Ir3Pt (space group P4/mmm), (110) facet, thickness t = 3.8 Å
functional: SG4
average DOS within approximately ±0.2 eV of the Fermi level: 1.881 states/eV per atom

ordered SrMg0.5Zn0.5, film with its surfaces parallel to the (110) planes, ≈14-Å-thick layer with the outermost Zn substituted by Cd, indices in the ordered crystal's lattice basis
functional: DFT (PBEsol)
average DOS within approximately ±0.2 eV of the Fermi level: 0.846 states/eV per atom

AgCa2Y (space group P4mm), (110) facet, thickness t = 10.3 Å
functional: MGGAC
average DOS within approximately ±0.2 eV of the Fermi level: 0.977 states/eV per atom

PdSe6WZr (space group Cm)
functional: HSE06+D3(BJ)
average DOS within approximately ±0.2 eV of the Fermi level: 0.147 states/eV per atom

AuTi, film with its surfaces parallel to the (100) planes, thickness of about 14 Å, with substitution of the outermost Au by Ag
functional: vdW-DF
average DOS within approximately ±0.2 eV of the Fermi level: 1.139 states/eV per atom
spin polarisation near the Fermi level: 0.65 %
largest local spin magnetic moment μ_spin: 1.094 μ_B

Sb2TeY3 (space group P-3m1), (10-10) facet, thickness t = 11.2 Å
functional: HSE06 hybrid DFT
average DOS within approximately ±0.2 eV of the Fermi level: 0.490 states/eV per atom

AuCu3-type GaPu3, (311) facet, thickness t = 4.0 Å
functional: DFT (PBEsol)
remark: not the ground state
average DOS within approximately ±0.2 eV of the Fermi level: 4.848 states/eV per atom
spin polarisation near the Fermi level: 82.43 %
largest local spin magnetic moment μ_spin: 5.314 μ_B

GaSc3 (space group P63/mmc), (0001) facet, thickness t = 9.8 Å
functional: MS0
average DOS within approximately ±0.2 eV of the Fermi level: 1.361 states/eV per atom

MoS3SeTa (space group Cm), atomically thin sheet, 2-layer slab
functional: MVS
average DOS within approximately ±0.2 eV of the Fermi level: 0.450 states/eV per atom

ZrAu2Al (space group Fm-3m), (110) surface, 9.3 Å film
functional: r2SCAN meta-GGA
average DOS within approximately ±0.2 eV of the Fermi level: 0.611 states/eV per atom

Ag2Al4CuIr (space group P3m1), (11-20) facet, thickness t = 6.3 Å
functional: DFT (PBEsol)
remark: doubtful: the cells may differ in a second way, such as a distortion that only some of them made, so their differences needn't come from the stated change
average DOS within approximately ±0.2 eV of the Fermi level: 0.477 states/eV per atom

Ga8MgPd6, film with its surfaces parallel to the (10-11) planes, ≈12-Å-thick layer with the outermost Ga substituted by Al, indices in the ordered crystal's lattice basis
functional: DFT (PBEsol)
average DOS within approximately ±0.2 eV of the Fermi level: 0.303 states/eV per atom

TiHfNbC3 (space group I4mm), (110) surface, 8.9 Å film
functional: rev-vdW-DF2
average DOS within approximately ±0.2 eV of the Fermi level: 0.239 states/eV per atom

B2FeMn (space group Amm2), (010) facet, thickness t = 7.2 Å
functional: r2SCAN meta-GGA
average DOS within approximately ±0.2 eV of the Fermi level: 0.416 states/eV per atom
spin polarisation near the Fermi level: -26.61 %
largest local spin magnetic moment μ_spin: 3.343 μ_B

Ag3Au4In2 (space group C2/m), (001) facet, thickness t = 8.4 Å
functional: TM
average DOS within approximately ±0.2 eV of the Fermi level: 0.382 states/eV per atom

Au5Sn4 (space group I4/m), (101) facet, thickness t = 11.3 Å
functional: WC
remark: doubtful
average DOS within approximately ±0.2 eV of the Fermi level: 0.336 states/eV per atom

SSc2Si (space group R-3m), (11-20) facet, thickness t = 9.2 Å
functional: r2SCAN meta-GGA
average DOS within approximately ±0.2 eV of the Fermi level: 0.576 states/eV per atom

Ti4IrCu (space group P4/mmm)
functional: HSE06 hybrid DFT
average DOS within approximately ±0.2 eV of the Fermi level: 0.382 states/eV per atom

CuInSn (space group P4/nmm), (100) surface, 9.0 Å film
functional: r2SCAN meta-GGA
remark: doubtful
average DOS within approximately ±0.2 eV of the Fermi level: 0.320 states/eV per atom

PdPt2Sb2 (space group R-3m), (10-11) facet, thickness t = 10.3 Å
functional: SG4
remark: doubtful
average DOS within approximately ±0.2 eV of the Fermi level: 0.410 states/eV per atom

Ag3S3Te (space group P21/m), (001) facet, thickness t = 8.1 Å
functional: rev-vdW-DF2
average DOS within approximately ±0.2 eV of the Fermi level: 0.309 states/eV per atom

WCuAl (space group P3112), (0001) surface, 10.6 Å film
functional: r2SCAN+SOC
average DOS within approximately ±0.2 eV of the Fermi level: 0.642 states/eV per atom

Au2InLu2 (space group P4/mbm)
functional: r2SCAN meta-GGA
remark: doubtful
average DOS within approximately ±0.2 eV of the Fermi level: 0.524 states/eV per atom

Cu2InRh (space group I-4m2), (100) facet, thickness t = 5.8 Å
functional: r2SCAN meta-GGA
average DOS within approximately ±0.2 eV of the Fermi level: 0.345 states/eV per atom